First-principles data

Formula & System & Theory & Remark & Result \\
\hline
β-Si$_3$N$_4$(0001) with a mixed termination of 6.0 NH$_2$ nm⁻² and 6.0 NH nm⁻² & etch step (*N)2(*NH)Si(CH3) + HF(g) → (*N)2(*NH)SiF + CH4(g) (HF replacing CH3), computational cell spanning 1.50 nm² in the surface plane & RPBE//r²SCAN+rVV10 & r2SCAN+rVV10 missed its lab check on barriers; a higher saddle may lie on the way & reaction barrier measured from the adsorbed initial state 2.19 eV; transition state energy E$_{TS}$ referenced to the free reactants 1.70 eV; E$_a$,rev (from adsorbed products) 3.54 eV \\
α-cristobalite SiO2(101) with 4.9 single silanols per nm² & reaction O-V(NMe2)3* → O-VH(NMe2)2* + MeN=CH2 (β-hydride elimination; following O-H* + V(NMe2)4 → O-V(NMe2)3* + HNMe2; the grafted V is bonded to one O of the surface), 1.63 nm² cell & ωB97M-V//r²SCAN+rVV10 with a CCSD(T) cluster correction & not checked against measurements; the reference surface isn't in its lowest form & forward barrier from the beginning of the reaction path 2.11 eV; E$_a$,rev (from adsorbed products) 0.75 eV; maximum uphill energy along the full pathway through desorption, from any state to any later one 2.38 eV \\
clean Ge(001)-(2×1) apart from the reaction site & reaction NH2* → NH* + H* (decomposition of an adsorbed fragment; the group's H moves to a surface Ge atom that is three or more bonds from its site, and its N atom bonds to a surface Ge atom that is bonded to its site) at the two atoms of one dimer (Ge-NH2 and Ge-H), cell cross-section 2.56 nm² parallel to the surface & r²SCAN+rVV10 & this method missed its lab check on barriers & energy barrier 1.96 eV; ΔE‡_rev (referenced to an intermediate) 1.32 eV \\